[r2SCAN] interstitial H in amorphous In2O3 (in cells of 150 atoms), 150-atom sample no. 1 (remark: a learned potential made the glass; not checked against measurements): mean energy over all O sites, relative to the most stable form found (charge +1) = 0.72 eV, standard deviation of the energy over all O sites (charge +1) = 0.36 eV